r²SCAN predicts that Ru on Al's site in YAG (Y3Al5O12) in Ia-3d (on the 16a site with 6 O neighbours at a mean 1.92 Å) has a ruthenium Bader net charge at a total defect charge of +2 of 2.22 e, a ruthenium Bader net charge at a total defect charge of +1 of 1.91 e, a ruthenium Bader net charge at a total defect charge of 0 of 1.54 e and a ruthenium Bader net charge at a total defect charge of -1 of 1.10 e.

r²SCAN gives interstitial Ru in CaF2 in Fm-3m a ruthenium Bader net charge at a total defect charge of +4 of 2.02 e, a ruthenium Bader net charge at a total defect charge of +3 of 1.70 e, a ruthenium Bader net charge at a total defect charge of +2 of 1.29 e, a ruthenium Bader net charge at a total defect charge of +1 of 0.81 e, a ruthenium Bader net charge at a total defect charge of 0 of 0.26 e and a ruthenium Bader net charge at a total defect charge of -2 of -0.89 e.